Computed values

Al₂BiYO₆ [R3, #146] was studied in DD-RSH-CAM with spin-orbit coupling, where its offset of the lowest direct gap above the band gap calculated with DD-RSH-CAM equals 0.07 eV. NaCl-type strontium monotelluride was studied in DD-RSH-CAM with spin-orbit coupling, where its offset of the lowest direct gap above the band gap calculated with DD-RSH-CAM equals 0.86 eV. ordered GaTe₀.₅Se₀.₅ [R3m, #160] was studied in DD-RSH-CAM with spin-orbit coupling, where its offset of the lowest direct gap above the band gap calculated with DD-RSH-CAM equals 0.00 eV. Within DD-RSH-CAM with spin-orbit coupling, Al₂BeGeN₄ [Pmn2₁, #31] is found to have an offset of the lowest direct gap above the band gap calculated with DD-RSH-CAM of 0.00 eV. Within DD-RSH-CAM with spin-orbit coupling, BiAgO₂ [P2₁/m, #11] is found to have an offset of the lowest direct gap above the band gap calculated with DD-RSH-CAM of 0.49 eV. Within DD-RSH-CAM with spin-orbit coupling, Bi3As5O12 [P1] is found to have an offset of the lowest direct gap above the band gap calculated with DD-RSH-CAM of 0.24 eV. Within DD-RSH-CAM with spin-orbit coupling, thallous selenite [P3̄m1, #164] is found to have an offset of the lowest direct gap above the band gap calculated with DD-RSH-CAM of 0.09 eV. AgCsTe [P6₃/mmc, #194] was studied in DD-RSH-CAM with spin-orbit coupling, where its offset of the lowest direct gap above the band gap calculated with DD-RSH-CAM equals 0.00 eV. CaK₆Cl₈ [Fm3̄m, #225] was studied in DD-RSH-CAM, where its offset of the lowest direct gap above the band gap calculated with DD-RSH-CAM equals 0.00 eV. Within DD-RSH-CAM, NaSiB₃ [Pnma, #62] is found to have an offset of the lowest direct gap above the band gap calculated with DD-RSH-CAM of 0.58 eV. Within DD-RSH-CAM with spin-orbit coupling, Ge3P4 [P-43m] is found to have an offset of the lowest direct gap above the band gap calculated with DD-RSH-CAM of 0.04 eV. Within DD-RSH-CAM, BeSiO₃ [Cc, #9] is found to have an offset of the lowest direct gap above the band gap calculated with DD-RSH-CAM of 0.04 eV.